DFT results

Calculations on wurtzite AlN with Be on 6.25% of the cation sites and compensating vacancies on 2.08% of the N sites (stress-free, one quasi-random Al45Be3N47 cell) with r2SCAN (remark: the same calculation in r2SCAN+rVV10 missed its lab check) yield an optical permittivity perpendicular to c of 4.21 and an optical permittivity along c of 4.42.
Calculations on CH3C(O)CHC(CH2)O/RhSi(011) (MnP-type, Si-terminated, axes b < a < c) with rev-vdW-DF2 (remark: this method missed its lab check) yield a formation energy (against CH4(g), H2O(g) and H2(g)) of 3.72 eV.
With PBE0-D3(BJ)//ωB97X-D3(BJ), we obtain for gaseous InF2Br (name: bromodifluoroindium) (remark: not checked against measurements) a vertical ionization energy of 11.62 eV, an adiabatic ionization energy of 10.98 eV, a vertical electron affinity of 1.38 eV, an adiabatic electron affinity of 2.45 eV and an anion vertical detachment energy of 3.46 eV.
Calculations on an isolated pair of neutral Mo and In atoms (lowest electronic state found, positive if the In end is positive) with scalar-relativistic r²SCAN yield a dipole moment (1.4 Å apart) of -4.34 D, a dipole moment (1.5 Å apart) of -2.65 D, a dipole moment (1.6 Å apart) of -2.56 D, a dipole moment (1.8 Å apart) of -2.23 D, a dipole moment (2 Å apart) of -0.72 D and a dipole moment (2.2 Å apart) of -0.89 D.
With harmonic transition-state theory on optB88-vdW//rev-vdW-DF2, we obtain for AlH(CH3)2Cl(ads) + TiCl3(ads) → Ti(CH3)Cl3(ads) + AlH(CH3)Cl(ads) on Al-terminated γ-TiAl(110) (remark: the same calculation in rev-vdW-DF2 missed its lab check on barriers) a log10 of the backward rate constant in s⁻¹ (300 °C, per site at unit coverages) of 3.6.
Calculations on a pristine free-standing hexagonal SiO2 bilayer with one H atom on it with r²SCAN+rVV10 (remark: not checked against measurements; roughly relaxed, and needn't be a minimum or a saddle) yield an energy relative to the free atom (held at the neck of the widest channel) of -0.10 eV.
Calculations on the reaction C6H13S* + H2 → HexSH + H* at a full inhibitor layer of hexanethiol (bound by HexSH → C6H13S* + ½ H2; 5.7 per nm²) on bare (0001) face of ruthenium (surface cell area 1.57 nm², p = 10 Pa) with transition-state theory on rev-vdW-DF2//r²SCAN+rVV10 (remark: r2SCAN+rVV10 missed its lab check on layers' densities and losses; a higher saddle may lie on the way; a lower path may exist; the loss may only thin the layer) yield a log10 of the net rate per site in s⁻¹, ignoring competing reactions (150 °C) of -14.9, a log10 of the net rate per site in s⁻¹, ignoring competing reactions (250 °C) of -10.3, a log10 of the net rate per site in s⁻¹, ignoring competing reactions (350 °C) of -7.2 and a log10 of the net rate per site in s⁻¹, ignoring competing reactions (450 °C) of -5.1.
With ωB97X-D3(BJ), we obtain for gaseous RhCp(CO)(SMe2) (name: carbonyl(cyclopentadienyl)(dimethyl sulfide)rhodium) a Hirshfeld charge on the Rh atom of 0.14 e, a Hirshfeld charge on the cyclopentadienyl ligand of -0.16 e, a Hirshfeld charge on the carbonyl ligand of -0.16 e and a Hirshfeld charge on the dimethyl sulfide ligand of 0.19 e.